Compound; Case; Method; Remark; Shortest bond length Si-Co [Å]; Longest bond length Si-Co [Å]; Shortest bond length Si-Si [Å]; Longest bond length Si-Si [Å]; Bond length Si-O (to the adsorbate) [Å]
clean Si-Co-Si trilayer-terminated CoSi₂(111); "surface Si atom (bonded to 4 Co and 2 Si, and to O of the adsorbate; 3.1 Å below the adsorbate-free surface's top heavy atom) beside reacted O3 (split into 2 × O (on Si) and O (on Co and Si)), adsorbed at a surface density of 0.91 × 10¹⁴ per cm²"; r2SCAN+rVV10; other products may be lower; 2.22; 2.45; 2.56; 2.62; 1.81